Crystal & Case & Method & Shortest adsorbate–surface Hf–W distance (Hf of the adsorbate, W of the surface) [Å] & Shortest adsorbate–surface O–W distance (O of the adsorbate, W of the surface) [Å] & Hf height of the precursor above the pristine layer's top heavy atom [Å] & Total Bader charge of the adsorbed molecule [e] \\
\hline
bare W(110) & tetraisopropoxohafnium adsorbed on a full inhibitor layer of bis(dimethylamino)dimethylsilane (bound by SiMe2(NMe2)2 → SiC4H12N* + C2H6N*; 1.3 per nm²), less one molecule per cell,, 1.48 nm² cell & r2SCAN+rVV10 & 3.16 & 2.13 & -0.7 & -0.28 \\